Calculated properties

amorphous In-Ga-O with In:Ga = 2:1, In atom (bonded to 5 O at 2.08 to 2.27 Å), defect-free quenched configuration #7 | r2SCAN with semicore states (remark: such values missed their lab check, which had only other elements; a learned potential made the glass) | QCC C_Q for In-115 -153 MHz
amorphous In-Ga-O with In:Ga = 3:1, In atom (bonded to 5 O; 3.08 Å from the defect) at interstitial H (charge -1; as a hydroxyl; nearest metals In at 2.5 Å, Ga at 2.7 Å, In at 2.8 Å, In at 2.8 Å and In at 3.1 Å) | HSE06 on r2SCAN geometries (remark: such values missed their lab check, which had only other elements; a learned potential made the glass; metals trap two of the electrons, and in HSE06 such forms are almost never as stable as charge +1; the sign means little, as η is near 1) | QCC C_Q for In-115 181 MHz
amorphous In-Ga-Zn oxide (In:Ga:Zn = 2:1:2), In atom (with a share of the trapped electrons; neighbours O at 2.08, 2.12 and 2.13 Å; nearest metal Ga at 2.65 Å; 2.03 Å from the defect) at an O vacancy holding one H (charge -1; as H on metal; the missing O was bonded to 1 In, 1 Ga and 1 Zn; nearest metals Ga at 1.5 Å, Zn at 1.9 Å, In at 2.0 Å, Zn at 3.4 Å and Zn at 3.7 Å) | DFT-r2SCAN (remark: such values missed their lab check, which had only other elements; a learned potential made the glass; it may ionize in a larger cell; metals trap two of the electrons, and in HSE06 such forms are almost never as stable as charge +1) | QCC C_Q for In-115 -311 MHz | quadrupolar asymmetry 0.13
low-density amorphous InGaZnO₄ (5.53 g/cm³), In atom (with a share of the trapped electrons; neighbours O at 2.17, 2.22 and 2.22 Å; nearest metal Zn at 3.07 Å; 1.48 Å from the defect) at an O vacancy with one H 2.6 Å away (charge -1; as H on metal; the missing O was bonded to 2 In and 1 Zn; the metals nearest to the vacant site are In at 1.5 Å, In at 1.9 Å, Zn at 3.3 Å, Zn at 3.4 Å and Zn at 3.5 Å) | HSE06 on r2SCAN geometries (remark: such values missed their lab check, which had only other elements; a learned potential made the glass; the structure isn't a minimum in HSE06; metals trap two of the electrons, and in HSE06 such forms are almost never as stable as charge +1) | QCC C_Q for In-115 -348 MHz | quadrupolar asymmetry 0.21
In₂O₃ with an amorphous structure, In atom (bonded to 6 O at 2.06 to 2.30 Å), defect-free quenched configuration #6 | r2SCAN with semicore states (remark: such values missed their lab check, which had only other elements; a learned potential made the glass) | QCC C_Q for In-115 146 MHz
amorphous In-Zn-O with In:Zn = 5:1, In atom (bonded to 6 O; 3.89 Å from the defect) at interstitial H (charge -1; as a hydroxyl; nearest metals In at 2.6 Å, In at 2.7 Å, In at 2.7 Å, In at 3.0 Å and In at 3.1 Å) | DFT-r2SCAN (remark: such values missed their lab check, which had only other elements; a learned potential made the glass; it may ionize in a larger cell; metals trap two of the electrons, and in HSE06 such forms are almost never as stable as charge +1; includes a lasting rearrangement of the glass) | QCC C_Q for In-115 142 MHz | quadrupolar asymmetry 0.52
non-crystalline In–Ga–Zn oxide with [In]:[Ga]:[Zn] = 5:1:3, In atom (with a share of the trapped electrons; neighbours O at 2.12, 2.18, 2.30 and 2.52 Å; nearest metal Zn at 3.11 Å; 3.77 Å from the defect) at interstitial H (charge -1; as a hydroxyl; nearest metals Zn at 2.5 Å, Zn at 2.8 Å, In at 2.8 Å, In at 2.8 Å and Zn at 2.8 Å) | HSE06 on r2SCAN geometries (remark: such values missed their lab check, which had only other elements; a learned potential made the glass; it may ionize in a larger cell; metals trap two of the electrons, and in HSE06 such forms are almost never as stable as charge +1; includes a lasting rearrangement of the glass; the sign means little, as η is near 1) | QCC C_Q for In-115 -198 MHz | quadrupolar asymmetry 0.87
amorphous In-Zn-O with In:Zn = 2:1, In atom (bonded to 5 O; 2.55 Å from the defect) at interstitial H (charge +1; as a hydroxyl; nearest metals Zn at 2.5 Å, In at 2.6 Å, In at 2.6 Å, Zn at 2.7 Å and In at 2.8 Å) | HSE06 on r2SCAN geometries (remark: such values missed their lab check, which had only other elements; a learned potential made the glass) | QCC C_Q for In-115 -154 MHz
amorphous In-Ga oxide (In:Ga = 1:2), In atom (bonded to 6 O; 3.91 Å from the defect) at interstitial H (charge -1; as a hydroxyl; nearest metals Ga at 2.4 Å, Ga at 2.5 Å, Ga at 2.5 Å, In at 2.9 Å and Ga at 3.2 Å) | DFT-r2SCAN (remark: such values missed their lab check, which had only other elements; a learned potential made the glass; metals trap two of the electrons, and in HSE06 such forms are almost never as stable as charge +1) | QCC C_Q for In-115 -161 MHz | quadrupolar asymmetry 0.37
amorphous In-Ga-Zn oxide (In:Ga:Zn = 3:1:1), In atom (bonded to 5 O at 2.08 to 2.21 Å), defect-free, quenched sample 8 | LAK on r2SCAN geometries (remark: such values missed their lab check, which had only other elements; a learned potential made the glass) | QCC C_Q for In-115 277 MHz
non-crystalline In–Ga–Zn oxide with [In]:[Ga]:[Zn] = 10:1:1, In atom (bonded to 6 O; 2.40 Å from the defect) at interstitial H (charge -1; as a hydroxyl; nearest metals In at 2.4 Å, In at 2.7 Å, In at 2.8 Å, Ga at 2.9 Å and In at 3.4 Å) | HSE06 on r2SCAN geometries (remark: such values missed their lab check, which had only other elements; a learned potential made the glass; the structure isn't a minimum in HSE06; it may ionize in a larger cell; metals trap two of the electrons, and in HSE06 such forms are almost never as stable as charge +1; includes a lasting rearrangement of the glass) | QCC C_Q for In-115 178 MHz
amorphous In-Ga-Zn oxide (In:Ga:Zn = 1:4:1), In atom (bonded to 6 O at 2.12 to 2.34 Å), defect-free, quenched sample 3 | r2SCAN with semicore states (remark: such values missed their lab check, which had only other elements; a learned potential made the glass) | QCC C_Q for In-115 202 MHz
amorphous In-Ga-Zn oxide (In:Ga:Zn = 4:1:1), In atom (bonded to 5 O; 3.81 Å from the defect) at interstitial H (charge -1; as a hydroxyl; nearest metals In at 2.6 Å, In at 2.6 Å, In at 2.7 Å, Ga at 3.1 Å and In at 3.1 Å) | HSE06 on r2SCAN geometries (remark: such values missed their lab check, which had only other elements; a learned potential made the glass; metals trap two of the electrons, and in HSE06 such forms are almost never as stable as charge +1; includes a lasting rearrangement of the glass) | QCC C_Q for In-115 305 MHz
non-crystalline In–Ga–Zn oxide with [In]:[Ga]:[Zn] = 2:1:1, In atom (bonded to 5 O at 2.12 to 2.20 Å), defect-free quenched configuration #8 | r2SCAN with semicore states (remark: such values missed their lab check, which had only other elements; a learned potential made the glass) | QCC C_Q for In-115 -94 MHz
amorphous In-Ga-O with In:Ga = 1:1, In atom (bonded to 5 O; 3.63 Å from the defect) at an O vacancy (charge 0; the missing O was bonded to 3 In and 1 Ga; nearest metals In at 1.7 Å, Ga at 1.8 Å, In at 2.2 Å, In at 2.6 Å and Ga at 3.0 Å) | HSE06 on r2SCAN geometries (remark: such values missed their lab check, which had only other elements; a learned potential made the glass) | QCC C_Q for In-115 -131 MHz
non-crystalline In–Ga–Zn oxide with [In]:[Ga]:[Zn] = 3:2:1, In atom (bonded to 5 O at 2.09 to 2.21 Å), defect-free quenched configuration #8 | LAK on r2SCAN geometries (remark: such values missed their lab check, which had only other elements; a learned potential made the glass) | QCC C_Q for In-115 -129 MHz